DFT results

With r2SCAN+rVV10, we obtain for planar-constrained hexagonal h-ZnO with 25% of the cations replaced by Cd (lattice-matched in plane to wurtzite (0001), biaxially strained by -3%, one SQS supercell (Zn₃₆Cd₁₂O₄₈)) (remark: not checked against measurements) an energy difference from the wurtzite film, E − E_film(wurtzite) of 343.3 meV per formula unit.
With HSE06-D3(BJ)//r2SCAN+rVV10, we obtain for the ligand transfer F* + SiCl(CH3)3 → Cl* + SiF(CH3)3, which hands Cl to a top Al atom (originally bonded to 2 O and 2 F) on F-covered amorphous Al₂O₃ (7.2 F atoms/nm²) (surface unit cell of 1.11 nm²) (remark: r2SCAN+rVV10 missed its lab check on barriers; one patch of a glass that a learned potential made; the barrier may be largely the molecule's release from another site; the surface is metastable, as it has a lower form) an activation barrier relative to the adsorbed state of 1.03 eV, an energy of the transition state relative to the isolated reactants of 0.10 eV and a barrier for the reverse step, starting from the adsorbed products of 0.75 eV.
Calculations on an O atom (bonded to 1 In and 2 Ga; 2.24 Å from the defect) at an O vacancy (charge +2; the missing O was bonded to 3 In and 1 Ga; nearest metals In at 2.4 Å, In at 2.5 Å, Ga at 2.7 Å, In at 2.7 Å and Ga at 3.2 Å) in a-InGaO (In:Ga = 1:1) with r2SCAN (remark: not checked against measurements; a learned potential made the glass; the structure isn't a minimum in HSE06; without the cell's charged background, about 0.2 eV higher per unit of positive charge; with the core hole its sign may differ) yield an initial-state O 1s core-level shift (CLS) from the mean O binding energy in the defect-free film of 0.59 eV and an O 1s binding energy shift in the initial-state approximation, relative to the same atom without the defect of 0.15 eV.
With PBE0-D3(BJ)/SMD//B3LYP-D4 with no outer waters, we obtain for the aqueous conversion of [Ce(C2O4)2(H2O)5] (capped square antiprismatic, singlet, ligand bound by 4 carboxyl O) to [Ce(C2O4)2(H2O)4] (square antiprismatic, singlet, ligand bound by 4 carboxyl O) (balanced by liquid water; ligand, in any protonation state: oxalate) (remark: not checked against measurements) a Gibbs energy change under standard-state conditions at 25 °C of -11.0 kJ/mol.